DFT results

r2SCAN ΔSCF gives an O atom (bonded to 3 Hf at 1.99 to 2.11 Å; 3.3 Å into the monoclinic HfO2(001) from the electrode's outer plane) in a stack of TiN(111)/HfO2(001)/TiN(111) heterostructure with HfO2 in the monoclinic phase (remark: atoms' shifts narrowly missed their lab check; one small model of the interface; the shift's zero is unsure by a few tenths of an eV) a ΔEB(O 1s) relative to the m-HfO2(001) average taken 3–5.5 Å from the metal electrode of -0.17 eV. transition-state theory on HSE06-D3(BJ)//r2SCAN+rVV10 gives the reaction [C2H3O2]* + Ru(dmpd)2 → dmpd* + [C2H3O2]Ru(dmpd) (Ru(dmpd)2 = bis(2,4-dimethylpentadienyl)ruthenium) at a full inhibitor layer of acetic acid (bound by AcOH + NH2* → C2H3O2* + NH3; 4.3 per nm²) on a-Si3N4 with an areal density of 4.3 per nm² for NH2 and 4.3 per nm² for NH (A = 1.16 nm², P = 10 Pa) (remark: not checked against measurements; from a constrained structure, not a true saddle; its edge-sharing tetrahedra may be unusually reactive; one patch of a glass that a learned potential made; the slab has a lower form; with estimated vibrations) a log10 of the first-order rate constant for reaction of the adsorbed species, in s⁻¹, at 250 °C of -43.5. optB88-vdW//rev-vdW-DF2 gives the surface reaction CpH(ads) → Cp(ads) + H(ads) on TiN(100) with N/Ti termination (remark: not checked against measurements) a surface reaction energy ΔE, each adsorbate in its own cell of -0.34 eV. optB88-vdW//r2SCAN+rVV10 gives the reaction O-H* + Mo(cht)(CO)3 → O-Mo(CO)3(cht·H)* (Mo(cht)(CO)3 = tricarbonyl(cycloheptatriene)molybdenum) at a full inhibitor layer of (dimethylamino)trimethylsilane (bound by SiMe3(NMe2) + H* → SiC3H9* + C2H7N; 2.8 per nm²), less one molecule per cell, on amorphous SiO2 with 4.1×10¹⁴ OH/cm² (cell footprint 1.45 nm²) (remark: not checked against measurements; from a constrained structure, not a true saddle; one patch of a glass that a learned potential made; the slab has a lower form) a saddle-point energy relative to the isolated reactants of 0.47 eV, an activation energy from the adsorbed state of 1.47 eV and an inhibitor-induced shift in transition-state energy (inhibited minus uninhibited surface, each at its best site) of 0.73 eV. r2SCAN+rVV10//rev-vdW-DF2 predicts that the reaction Ru(CH2CHCHCH2)(PhEt)* + O* → Ru(CH2CHCHCH2)* + cyclo[C(CH2CH3)CH(O)CHCHCHCH]* on Ru(10-15) (PhEt: ethylbenzene) (remark: the same calculation in rev-vdW-DF2 missed its lab check; the path may rise further; a much lower path may exist; only an estimate, as no saddle converged) has a reaction barrier referenced to the separately adsorbed reactants of 3.18 eV. HISS gives a-InGaZnO4:H_i (168-atom supercell, sample 7) (remark: a learned potential made the glass; not checked against measurements) a (+1/-1) transition level below the conduction band minimum (most stable site for each charge state, hydride only for charge -1) of -0.50 eV and a trap depth below EC of the (+1/-1) level, with the energetically preferred site taken for each charge of -0.10 eV. DFT-HSE06 gives In interstitial migration in diamond cubic elemental silicon (path: the lowest for long-range travel, charge +1) an Em of 1.18 eV. DFT-r2SCAN predicts that Nb at the Σ13 (431)[-111] symmetric tilt grain boundary in bcc Mo (substituting for Mo 1.7 Å from the boundary plane, one solute atom per 1.01 nm²) (remark: this method missed its lab check) has a solute binding energy relative to a substitutional site in bulk Mo, negative if bound of 0.09 eV. CCSD(T)//PBE0-D3(BJ) gives the gas-phase reaction [GaCl2(NEt2)]2 → 2 GaCl2(NEt2) (remark: not checked against measurements) a heat of dissociation at 298 K of 249.4 kJ/mol. r2SCAN+rVV10 gives P42/nmc tetragonal Hf0.5Zr0.5O2:(Ga,F), Ga on 6.25% of cation sites, F on 3.12% of anion sites (σ = 0, single SQS configuration, Hf15Zr15Ga2O62F2) (remark: the tetragonal cell is distorted, and is tetragonal only on average; the cell is held, and may deform if free) an effective frequency of the polar lattice vibrations of 184 1/cm. CCSD(T)//PBE0-D3(BJ) gives the gas-phase reaction AlCl2(NEtMe) → AlCl2 + NEtMe (remark: not checked against measurements) a BDE_298 of 393.7 kJ/mol. detailed balance with unit sticking on rev-vdW-DF2 gives surface-bound SiCl4 on silicon-terminated Mo3Si(110) (remark: this method missed its lab check on binding energies) a log10 k_des (s⁻¹) at 200 °C of 11.7, a log10 k_des (s⁻¹) at 300 °C of 12.3 and a log10 k_des (s⁻¹) at 400 °C of 12.7. LAK ΔSCF on r2SCAN geometries gives a Ga atom (neighbours O at 1.81, 1.83, 1.84 and 1.87 Å; nearest metal Zn at 3.08 Å) in amorphous multicomponent oxide with In, Ga and Zn cations in a mole ratio of 4:2:3 (quenched structure 3, no defects) (remark: not checked against measurements; a learned potential made the glass) an EB(Ga 2p) − ⟨EB(Ga 2p, defect-free film)⟩ of -0.22 eV. transition-state theory on HSE06-D3(BJ)//r2SCAN+rVV10 predicts that the reaction MoCl5 → MoCl4* + Cl* at a full inhibitor layer of butylphosphonic acid (bound by BuPO3H2 + OH* → PC4H10O3* + H2O; 3.4 per nm²) on amorphous TiO2 with 4.1×10¹⁴ OH/cm² (A = 1.46 nm², P = 10 Pa) (remark: not checked against measurements; a higher saddle may lie on the way; a product has no bond to the surface, and might desorb; a surface atom is drawn up, over an unknown barrier; an unconfirmed saddle; one patch of a glass that a learned potential made; the product can fall back, so it assumes a further step that takes 1 s; with estimated vibrations) has a log10 of the site-normalised net rate (s⁻¹) at 250 °C, parallel reactions not considered of -7.1, a log10 of the site-normalised net rate (s⁻¹) at 400 °C, parallel reactions not considered of -6.0 and a log10 of the site-normalised net rate (s⁻¹) at 550 °C, parallel reactions not considered of -7.0. rev-vdW-DF2 predicts that H2(ads) on O-precovered Ir(111) with an O areal density of 9.7 × 10^14 cm⁻² (1.03 nm² of surface per periodic cell) (remark: the search may have missed a lower arrangement of the layer) has a net QTAIM charge on the adsorbate of 0.00 e, a ΔWF on adsorption of -0.02 eV and a highest-frequency harmonic mode of the adsorbate of 4274 1/cm. r2SCAN+rVV10 predicts that tetragonal (P42/nmc) Hf0.5Zr0.5O2 (clamped to the polar phase's (001) plane at -1% biaxial strain, in its own lowest orientation, one quasi-random Hf16Zr16O64 cell) has an effective CN of Hf of 6.6, a d_mean(Hf), bond length of 2.135 Å, an effective CN of Zr of 6.7, a d_mean(Zr), bond length of 2.148 Å, an effective CN of O of 3.3 and a d_mean(O), bond length of 2.142 Å.